When the A-cerium(III) oxide (0001) surface (5.9 Å film) is calculated with revPBE, the magnetization M is 0.40 μB/atom.